First-principles data

GaN, cobalt at an interstitial site, charge +1, spin 1, about C3v symmetry, nucleus: Co with 6 N at 2.13 to 2.41 Å and 6 Ga at 2.26 to 2.56 Å, part of the defect and with the most spin by DFT-HSE06 (remark: transition-metal guests' couplings missed their lab check; the orbital term is left out, and may be large) → ⁵⁹Co HFC principal value A_ii of least magnitude -136 MHz, intermediate-magnitude principal value of the ⁵⁹Co hyperfine tensor -136 MHz, ⁵⁹Co principal hyperfine coupling constant of largest magnitude -180 MHz, core spin-polarization correction to the ⁵⁹Co isotropic hyperfine parameter a_iso -225 MHz
amorphous SiO2 with 4.1 OH per nm², N atom (in a molecule with no bond to the surface; bonded to 2 C and Si; accepting an H bond from O) of intact adsorbed trimethyl(pyrrolidino)silane, coverage 0.69 per nm² by PBEsol ΔSCF on r2SCAN+rVV10 geometries (remark: its lab check passed, but had no case like this; one small patch, and a learned potential made the glass; the surface is metastable, as it has a lower form; at best metastable, as a reacted form is lower) → N 1s BE (vs. E_vac of the adsorbate-free surface, one-point calibration to experiment) 404.37 eV
trigonal YOF, indium-for-yttrium substitution, with the pure elements as reservoirs by DFT-HSE06 (remark: a hybrid suits this metal reservoir poorly; not checked against measurements) → defect formation energy E^f for a mid-gap Fermi level 6.26 eV, stable charge state q at midgap E_F 0.00 e, formation energy in the 0 charge state with the Fermi level at the valence band maximum 6.26 eV, formation energy in the -2 charge state with the Fermi level at the valence band maximum 16.18 eV
AlN(101̄0) passivated with NH₂ on Al and H on N, one on each top-layer atom, reaction N-AlEt2* + NH3 + NH3 → N-AlEt(NH2)* + C2H6 + NH3 (co-reactant's ligand exchange; following N-H* + AlEt3 → N-AlEt2* + C2H6; the grafted Al is bonded to one N and one NH2 of the surface), 0.93 nm² cell by transition-state theory on rev-vdW-DF2//r2SCAN+rVV10 (remark: r2SCAN+rVV10 missed its lab check on barriers; a higher saddle may lie on the way; a lower path may exist) → log10(k/s⁻¹) from the adsorbed state at 100 °C -10.9, log10(k/s⁻¹) from the adsorbed state at 200 °C -6.4, log10(k/s⁻¹) from the adsorbed state at 300 °C -3.5, log10(k/s⁻¹) from the adsorbed state at 400 °C -1.4